| Compound | Space group | System | Method | Remark | Surface energy γ [J/m²] |
|---|---|---|---|---|---|
| VCoSi | R-3m | (11-20) surface, 5.6 Å film | r2SCAN | - | 2.02 |
| MgYPd(10-10) surface | P-62m, hexagonal | 12.8 Å film | PBEsol | - | 1.26 |
| WC-type ZrSe(11-20) surface | - | 10.6 Å film | LDA | doubtful: it includes the strain energy of another functional's geometry | 1.73 |
| Ba2PtAl2(11-20) surface | R-3m, rhombohedral | 4.3 Å film | HSE06 | doubtful: it includes the strain energy of another functional's geometry | 0.63 |
| CdZn3S4 | R3m | (11-20) surface, 7.7 Å film | r2SCAN | - | 0.44 |
| ferberite (iron(II) tungstate) | - | (001) surface, 9.8 Å film | r2SCAN | - | 1.05 |
| VAu8 | I4/mmm | (110) surface, 18.5 Å film | PBEsol | not the ground state | 1.06 |
| strontium telluride(10-10) surface | P6_3/mmc, hexagonal | 8.0 Å film | HSE06 | - | 0.44 |
| plutonium oxyfluoride(100) surface | P4/nmm, tetragonal | 7.8 Å film | PBEsol+SOC | - | 0.87 |
| ordered Hf0.5Ti0.5WO4(001) surface | Immm, orthorhombic | 6.9 Å film | PBEsol | - | 0.96 |
| CoPtNi2(100) surface | I4/mmm, tetragonal | 3.6 Å film | PBEsol | - | 2.52 |
| PdCu2Sn2(11-20) surface | P-6m2, hexagonal | 4.4 Å film | HSE06 | doubtful: it includes the strain energy of another functional's geometry | 0.73 |
| Ti5Rh4Pt(101) surface | P4/mmm, tetragonal | 11.4 Å film | r2SCAN | - | 2.22 |
| AlB2P2As | C2 | (100) surface, 15.4 Å film | r2SCAN | - | 1.31 |
| gallium sesquisulfide(010) surface | Cm, monoclinic | 7.3 Å film | SevenNet-l3i5+D3(BJ) (machine-learned potential) | - | 0.47 |
| LaIr2GeSi | I4mm | (100) surface, 8.3 Å film | HISS | doubtful: it includes the strain energy of another functional's geometry | 1.79 |
| W2C | P-31m | (11-20) surface, 5.2 Å film | HSE06 | doubtful: it includes the strain energy of another functional's geometry | 3.54 |
| SrIrPdGa2(100) surface | P4/nmm, tetragonal | 8.7 Å film | PET-OMat-S (machine-learned potential) | - | 0.86 |
| Ti6Sn2O | Fm-3m | (111) surface, 19.1 Å film | LDA | doubtful: it includes the strain energy of another functional's geometry | 1.94 |
| BaZnGa(11-20) surface | P6_3/mmc, hexagonal | 10.9 Å film | PBEsol | - | 0.75 |
| La3SnSb2(100) surface | Immm, orthorhombic | 9.0 Å film | HSE06 | doubtful: it includes the strain energy of another functional's geometry | 0.89 |
| L10 VPt(101) surface | - | 11.0 Å film | r2SCAN+D3(BJ)-ATM | - | 2.65 |
| AuAl(001) surface | P4/nmm, tetragonal | 15.8 Å film | HSE06 | doubtful: it includes the strain energy of another functional's geometry | 0.94 |
| Hf2CuZn6(10-10) surface | P-3m1, trigonal | 9.2 Å film | BEEF-vdW | doubtful: it includes the strain energy of another functional's geometry | 1.34 |